DFT results

1. Cu dissolved in Al at 600 K: r2SCAN meta-GGA grain-boundary segregation free energy ΔG_seg -0.311 eV, strongest segregation energy -0.585 eV, excess volume per solute atom -5.44 Å³
2. Zn dissolved in Cu at 600 K: r2SCAN meta-GGA grain-boundary segregation free energy ΔG_seg -0.132 eV, strongest segregation energy -0.183 eV, excess volume per solute atom 1.91 Å³